* Cr2AgTe3I [Ima2, orthorhombic]: r2SCAN fit to orders, Monte Carlo Curie temperature by the fit to orders 247 K